When RuMn<sub>4</sub>Mo (F-43m) is calculated with r2SCAN, the largest spin moment within a sphere is 2.83 μB.
When Al<sub>6</sub>Y (P4/nbm) is calculated with r2SCAN, the absorption of a small sphere in water (400 to 700 nm) is 7.4 μm²/μm³ and the absorption of a small sphere in water (700 to 1350 nm) is 3.0 μm²/μm³.
When ordered Hg<sub>0.5</sub>Cd<sub>0.5</sub>Se (P-4m2) is calculated with r2SCAN with spin–orbit coupling, the valence spin splitting is 5 meV, the conduction spin splitting is 5 meV and the conduction spin splitting coefficient α is 0.94 eV Å.
We ran r2SCAN+rVV10 on LaSr<sub>5</sub>Se<sub>6</sub> (C2/m) and found that its resistivity times mean free path along worst axis is 47.5 ×10⁻¹⁶ Ω m².
We ran r2SCAN+rVV10 on MgLi<sub>3</sub>K<sub>3</sub>Br<sub>8</sub> (R-3m) and found that its hole mass (in the ab plane) is 2.1 m_e and its hole mass (along c) is 7.9 m_e.
When Rh<sub>6</sub>CrV (P-6m2) is calculated with r2SCAN with spin–orbit coupling, the magnetic anisotropy constant is 0.24 MJ/m³ and the magnetic anisotropy energy is 0.16 meV per magnetic atom.
We ran r2SCAN on AuCu<sub>2</sub>SiS<sub>4</sub> (I-42m) and found that its field gradient Vzz (Cu) is -0.71 ×10²¹ V/m², its field gradient's asymmetry (Cu) is 0.00, its quadrupole coupling size (Cu) is 3.77 MHz, its highest NQR line (Cu) is 1.89 MHz, its field gradient Vzz (Si) is -0.39 ×10²¹ V/m² and its field gradient's asymmetry (Si) is 0.00.
When CoNi<sub>3</sub>Se<sub>8</sub> (C2/m) is calculated with r2SCAN+rVV10, the field gradient Vzz (Co) is 2.21 ×10²¹ V/m², the field gradient's asymmetry (Co) is 0.00, the quadrupole coupling size (Co) is 22.4 MHz and the highest NQR line (Co) is 4.80 MHz.
When Ti<sub>4</sub>MnS<sub>8</sub> (C2/m) is calculated with r2SCAN, the electrons per atom (filled shells, Mn 3d) is 5.3, the band centre from the Fermi level (filled shells, Mn 3d) is -3.43 eV, the electrons per atom (filled shells, Ti 3d) is 2.7, the band centre from the Fermi level (filled shells, Ti 3d) is -3.46 eV, the electrons per atom (filled shells, S 3p) is 4.6 and the band centre from the Fermi level (filled shells, S 3p) is -3.79 eV.
When Au<sub>4</sub>La<sub>3</sub>Ca (I4/mmm) is calculated with r2SCAN, the electrons per atom (filled shells, La 5d) is 2.3, the band centre from the Fermi level (filled shells, La 5d) is -2.38 eV, the electrons per atom (filled shells, La 4f) is 0.2, the band centre from the Fermi level (filled shells, La 4f) is -2.21 eV, the electrons per atom (filled shells, Au 5d) is 9.6 and the band centre from the Fermi level (filled shells, Au 5d) is -4.78 eV.
We ran r2SCAN on Cu7PSe6 (Pna21) and found that its r2SCAN gap without the coupling is 0.23 eV.
When YFeRuGe2 (I-4m2) is calculated with r2SCAN, the mean Bader charge (Y) is 1.71 e, the mean Bader charge (Fe) is 0.31 e, the mean Bader charge (Ru) is -0.69 e and the mean Bader charge (Ge) is -0.66 e.
We ran r2SCAN+rVV10 on SrCd<sub>2</sub>Br<sub>6</sub>·8H<sub>2</sub>O (P2<sub>1</sub>2<sub>1</sub>2) and found that its electron density of states mass is 0.41 m_e, its effective density of conduction states at 300 K is 6.5e+18 per cm³, its distance to the next conduction band is 0.11 eV, its hole mass is 3.5 m_e, its hole density of states mass is 5.6 m_e and its effective density of valence states at 300 K is 3.3e+20 per cm³.
We ran r2SCAN on ZrTi4N2 (R-3m) and found that its mean Bader charge (Zr) is -0.13 e, its mean Bader charge (Ti) is 1.01 e and its mean Bader charge (N) is -1.95 e.
When PuAc<sub>2</sub>Rb<sub>3</sub>Se<sub>6</sub> (C2/m) is calculated with r2SCAN+rVV10, the electrons per atom (filled shells, Pu 5f) is 5.3, the band centre from the valence band top (filled shells, Pu 5f) is -0.57 eV, the electrons per atom (filled shells, Se 4p) is 4.8 and the band centre from the valence band top (filled shells, Se 4p) is -2.02 eV.
We ran r2SCAN on Ti6ON5 (C2/m) and found that its calculated band gap is 0.00 eV.
We ran HSE06 on LaPO<sub>4</sub> (Cmcm) and found that its calculated least direct gap is 7.59 eV and its calculated band gap with spin-orbit coupling is 7.51 eV. In experiments on LaPO4 (P21/c), the band gap is 8.7 eV.
We ran r2SCAN+rVV10 on C<sub>3</sub>H<sub>12</sub>B<sub>5</sub>NO<sub>10</sub> (P-1) and found that its mean electron effective mass is 0.95 electron masses.
We ran r2SCAN on LiBaIrF6 (P312) and found that its hole mass (along c) is 33 m_e.
When Be<sub>13</sub>Eu (Fm-3c) is calculated with r2SCAN, the log moment slope with log volume is 0.07 and the hydrostatic bulk modulus is 102 GPa.
When IrSnAs (P21/c) is calculated with r2SCAN, the nearest neighbours (Ir–As) is 2.41 Å and the nearest neighbours (Ir–Sn) is 2.70 Å.
When GaSe (C2/m) is calculated with r2SCAN+rVV10, the elastic constant (C44) is 8.1 GPa, the elastic constant (C55) is 26.2 GPa, the elastic constant (C66) is 26.1 GPa, the elastic constant (C15) is 2.7 GPa, the elastic constant (C25) is -11.9 GPa and the elastic constant (C35) is 2.2 GPa.
When Co5ZnGa4 (P4/mmm) is calculated with r2SCAN, the electrons per atom (filled shells, Ga 4p) is 2.4 and the band centre from the Fermi level (filled shells, Ga 4p) is -4.62 eV.
We ran r2SCAN on Ti3Ni5 (P4/mmm) and found that its electrons per atom (filled shells, Ti 3d) is 3.0, its band centre from the Fermi level (filled shells, Ti 3d) is -2.30 eV, its electrons per atom (filled shells, Ni 3d) is 8.8 and its band centre from the Fermi level (filled shells, Ni 3d) is -2.11 eV.